Simulation summary

When zinc iron gallium oxide (Zn7FeGaO10) [R3m] is calculated with r2SCAN+U, the volume is 11.4 Å³ per atom.